Computed values

1. AlBe on a SiO2 substrate: r2SCAN (remark: a learned potential made the glass) effective work function 3.857 eV, work function of the parted electrode 4.143 eV, unrelaxed work of separation 1.153 J/m²